DFT results

CaFeTeO6 (space group P312), spins 120° spiral by HSE06 hybrid DFT -> total magnetic moment per atom 0.00 Bohr magnetons per atom
HfTiGe2O8 (space group Imm2), +1.5% biaxial strain in the (001) plane, other dimensions held by HSE06 hybrid DFT (remark: doubtful: two programs disagree under PBEsol) -> energy difference ΔE with respect to the unstrained lattice 6.539 meV/atom
Cd2SnSSe2 (space group P-3m1) by PET-OMAD-S (machine-learned potential) -> formation enthalpy -0.47 eV/atom
Cd4S3Te (space group Cmmm) by HSE06 hybrid DFT -> mean density of states in a window of roughly ±0.2 eV centred on E_F 0.053 states/eV per atom
SrPbTe2 (space group P4/mmm), on the lattice of CaPbTe2 by optB88-vdW -> single-crystal elastic constant C33 129.6 GPa, single-crystal elastic constant C44 10.64 GPa, Hill-averaged Poisson ratio 0.297
NbRu8 (space group I4/mmm) by WC -> mean density of states in a window of roughly ±0.2 eV centred on E_F 1.099 states/eV per atom
Ge2BiSc3Te8 (space group Pm), +1% uniaxial strain along [010] by r2SCAN+rVV10 -> average volume per atom 30.6 Å^3/atom
CsAgO2 (space group Cmcm) by evGW0@r2SCAN -> computed smallest direct gap 3.939 eV